Simulation summary

Calculations on VMnNi$_{4}$ (space group C2/m) with r²SCAN yield a nearest neighbours (Ni–Ni) of 2.49 Å and a nearest neighbours (V–Mn) of 2.50 Å.
Calculations on Ag$_{3}$Zn$_{2}$Al$_{2}$ (space group P-1) with r²SCAN yield a states at the Fermi level per eV per atom of its element (Ag 4d) of 0.045, a states at the Fermi level per eV per atom of its element (Zn 3d) of 0.009 and a states at the Fermi level per eV per atom of its element (Al 3p) of 0.36.
Calculations on Cd$_{2}$PCl$_{2}$ (space group P2$_{1}$/c) with HSE yield a computed band gap of 2.32 eV.
With r²SCAN, we obtain for LaSn$_{5}$ (space group Immm) a colour CIELAB (L*) of 86, a colour CIELAB (a*) of 2, a colour CIELAB (b*) of 0.00 and a colour CIELAB (C*) of 2.
With r²SCAN, we obtain for ThCd$_{3}$ (space group P6$_{3}$/mmc) a plasma frequency of 3.53 eV, a rms Fermi velocity of 5.16 ×10⁵ m/s, a resistivity times mean free path of 21.6 ×10⁻¹⁶ Ω m², a lowest plasma frequency of 3.48 eV, a highest plasma frequency of 3.55 eV and a resistivity times mean free path along best axis of 21.5 ×10⁻¹⁶ Ω m².
Calculations on C$_{6}$H$_{11}$Cd$_{2}$Cl$_{5}$N$_{2}$O$_{3}$ (space group P-1) with r2SCAN+rVV10 yield an elastic constant (C24) of 5.2 GPa, an elastic constant (C25) of 0.5 GPa, an elastic constant (C26) of -0.8 GPa, an elastic constant (C34) of 1.3 GPa, an elastic constant (C35) of 1.6 GPa and an elastic constant (C36) of -2.4 GPa.
Calculations on SrGaGe (space group P3m1) with r²SCAN yield a quadrupole coupling size (Ga) of 0.856 MHz, a highest NQR line (Ga) of 0.428 MHz, a field gradient Vzz (Ge) of -2.04 ×10²¹ V/m², a field gradient's asymmetry (Ge) of 0.00, a quadrupole coupling size (Ge) of 9.66 MHz and a highest NQR line (Ge) of 1.61 MHz.
Calculations on VN$_{3}$S$_{2}$Br$_{2}$ (space group P-1) with r2SCAN+rVV10 yield a bulk over shear modulus of 2.22, a longitudinal sound speed of 2.93 km/s, a transverse sound speed of 1.55 km/s, a mean sound speed of 1.74 km/s, a Debye temperature of 189 K and a minimum lattice thermal conductivity of 0.45 W/(m K).